Simulation summary

Q: What does r²SCAN give for a neutral O monovacancy (V_O) (site 7 of 8) in TiGeO4 (Cm, monoclinic) (calculated in a cell of 36 atoms)?
A: The average outward displacement of the defect's nearest neighbors is 0.102 Å and the largest displacement of a host atom is 0.709 Å.

Q: What does r²SCAN give for a neutral Li monovacancy (V_Li) (site 2 of 2) in Li2AgMnCl6 (P1, triclinic) (calculated in a cell of 30 atoms)?
A: The average outward displacement of the defect's nearest neighbors is 0.082 Å and the largest displacement of a host atom is 0.287 Å.